Calculated properties

At the r2SCAN level, CuGa2Si2 [R-3m] shows a crystal density of 4.80 g/cm^3, an energy relative to competing phases of 47 meV/atom, a cohesive energy (E_coh) of 3.79 eV/atom and a total DOS at the Fermi energy of 0.18 per eV per atom.